Computed values

a rearranged form of amorphous SiO2 with free OH, after adsorbing 5.5 HF per nm², 1.45 nm² cell
functional: rev-vdW-DF2//r2SCAN+rVV10
remark: a rebuilt layer, which a real surface needn't reach; one patch of a glass that a learned potential made
vacuum level offset between the modified and unmodified surfaces (modified minus unmodified), referenced to the bulk-like region of the slab: 0.17 eV

tetragonal P42/nmc Hf0.5Zr0.5O2 with Mg substituting 3.12% of the cation sites and charge-compensating vacancies on 1.56% of the O sites, film constrained in plane to the (111) net of the polar phase, biaxially strained by +3%, own lowest-energy orientation, alloy modeled by one Zr16Hf15MgO63 SQS
functional: HSE06 on r2SCAN+rVV10 geometries
remark: the same calculation in r2SCAN+rVV10 missed its lab check; the tetragonal cell is distorted, and is tetragonal only on average
energy relative to the polar orthorhombic Pca2_1 film: -3.1 meV per formula unit

SiH4 on fluorinated monoclinic HfO2(001) with F_br at 7.6 nm⁻², non-dissociative adsorption, θ = 0.95 nm⁻²
functional: RPA@PBEsol//r2SCAN+rVV10
remark: not checked against measurements; one of several forms of this termination; the surface is metastable, as it has a lower form
adsorption energy, negative when adsorption is favourable: -0.33 eV

P-doped ferromagnetic Ni(111) (one Ni site substituted, 2.0 Å below the surface)
functional: RPBE on rescaled rev-vdW-DF2 geometries
remark: the same calculation in rev-vdW-DF2 missed its lab check on pure metals
reaction energy for substituting P for Ni, consuming PH3(g) and releasing 3/2 H2(g) and ferromagnetic Ni(s): -0.66 eV
segregation energy relative to the equivalent site 4.0 Å below the surface (negative if this site is favored): 0.01 eV

amorphous Al2O3 with 7.2 OH per nm², MoO2Br2 adsorbed, 1.11 nm² cell
functional: r2SCAN+rVV10
remark: includes a surface proton's move; one patch of a glass that a learned potential made; the slab has a lower form
minimum Mo(molecule)–O(surface) distance: 2.11 Å
maximum relative elongation of the molecule's Mo–Br bonds on adsorption: 6 %
net charge of the adsorbed molecule by Bader charge analysis: -0.18 e

a single Mo adatom on Al(111), unreacted with the surface
functional: RPBE
remark: the same calculation in r2SCAN+rVV10 missed its lab check
single-atom adsorption strength relative to the gas-phase atom (higher = more strongly bound): 2.66 eV

pristine W(110), reaction HfCpCl3 → Hf(C5H5)Cl2* + Cl* (HfCpCl3 = trichloro(cyclopentadienyl)hafnium), 10 Pa gas pressure, 1.13 nm² cell
functional: transition-state theory on optB88-vdW//r2SCAN+rVV10
remark: r2SCAN+rVV10 missed its lab check on sticking probabilities; an upper limit; no saddle was found; the adsorbed molecule has a nearly broken bond
log10 of the net rate per site in s⁻¹ at 150 °C, ignoring competing reactions: 4.1
log10 of the net rate per site in s⁻¹ at 250 °C, ignoring competing reactions: 4.1
log10 of the net rate per site in s⁻¹ at 350 °C, ignoring competing reactions: 4.1
log10 of the net rate per site in s⁻¹ at 450 °C, ignoring competing reactions: 3.9

otherwise unpassivated Si(001)-(2×1), reaction Cl* + H* → HCl(g) (recombinative desorption) at facing atoms of two dimer rows (Si-Cl and Ge-H), surface supercell of 2.36 nm²
functional: HSE06-D3(BJ)//r2SCAN+rVV10
remark: not checked against measurements; a state with two lone dangling bonds may have a lower, spin-polarized form
reaction energy including product desorption: 2.17 eV
energy change of reaction up to the adsorbed products: 1.76 eV
energy cost of desorbing the gaseous product from the surface: 0.41 eV

the gas-phase dissociative ionization e⁻ + ZrCp2Me → ZrCpMe + Cp⁺ + 2 e⁻
functional: PBE0-D3(BJ)//ωB97X-D3(BJ)
remark: not checked against measurements
thermodynamic threshold energy at 0 K: 12.83 eV

Cl at the Cu Σ3 (112)[1-10] symmetric tilt GB (fcc), one impurity atom per 0.63 nm²
functional: r²SCAN
remark: only its sign was checked against measurements
free-surface minus interface segregation energy per solute atom (Rice-Wang, negative = embrittling), with the solute at its as-cleaved surface site: -2.88 eV
change in work of separation per unit area (solute left in its as-cleaved position): -0.74 J/m2

aqueous oxidation of the Ge-Ge bond of Ge(SiH3)2(OH)-GeH3 (a cluster model of SiGe) by HO2⁻, one-step oxidation pathway at c_etchant = 1 M, model with 3 additional explicit H₂O
functional: ωB97M-V/C-PCM//B3LYP-D4
remark: this method missed its lab check; the change with temperature is unreliable; ωB97M-V's barriers for Ge and SiGe are far above those from measured etch rates
common logarithm of the transition-state theory (TST) rate per bond per second in 1 molar etchant at 80 °C: 1.4

(0001) face of beta-Si3N4 bearing 6.0 NH2 and 6.0 NH species per square nanometre, N atom (in C6H23HfN6Ti; bonded to 2 H, Hf and Ti) of the adsorbed product of the step Hf-N-H* + Ti(NMe2)4 → Hf-N-Ti(NMe2)3* + HNMe2 (earlier: HfCl4 binds at N-H and loses Cl as HCl, then NH3 replaces the grafted group's Cl with NH2, releasing HCl (three times)), at a coverage of 0.67/nm²
functional: HSE06 ΔSCF on r2SCAN+rVV10 geometries
remark: its lab check passed, but had no case like this; the product may have lower forms
binding energy Eb of the nitrogen 1s level with respect to the vacuum level of the surface without adsorbates (calibrated to one measured line): 401.11 eV
N 1s binding energy shift relative to the substrate peak: 0.67 eV

B2 RuAl, gold dopant on an aluminum site (Au_Al)
functional: PBEsol
remark: not checked against measurements
ΔEf at a hydrostatic volume change ΔV/V0 = -1.5%: 100 meV
ΔEf at a hydrostatic volume change ΔV/V0 = +1.5%: -93 meV
change in defect formation energy at -2% biaxial strain in the (001) plane: 130 meV
change in defect formation energy at +2% biaxial strain in the (001) plane: -136 meV
change in defect formation energy at -1% strain under uniaxial stress along [100]: 22 meV
change in defect formation energy at +1% strain under uniaxial stress along [100]: -24 meV

pair of neutral Ar and Cr atoms in vacuum, lowest-energy state found, separate α and β spatial orbitals
functional: scalar-relativistic r2SCAN
number of excess majority-spin electrons at a distance of 0.5 Å: 0.00
number of excess majority-spin electrons at a distance of 0.6 Å: 0.00
number of excess majority-spin electrons at a distance of 0.7 Å: 2
number of excess majority-spin electrons at a distance of 0.8 Å: 2
number of excess majority-spin electrons at a distance of 0.9 Å: 2
number of excess majority-spin electrons at a distance of 1 Å: 4

an adlayer of atomic Si on Co/Si-terminated CoSi(100), 1.17 nm² cell
functional: RPBE//rev-vdW-DF2
remark: not checked against measurements; at best metastable in rev-vdW-DF2
mean formation energy per adsorbate at 16.2 per nm², against SiH4(g) and H2(g): -0.01 eV

wurtzite-type AlN with indium substituted on 4.17% and lanthanum on 4.17% of the cation sites, cell and ions relaxed to zero stress, one Al44In2La2N48 SQS cell, single ferroelectric domain
functional: r²SCAN
remark: not checked against measurements
elastic modulus C11: 357 GPa
elastic modulus C12: 134 GPa
elastic modulus C13: 106 GPa
elastic modulus C33: 354 GPa
elastic modulus C44: 104 GPa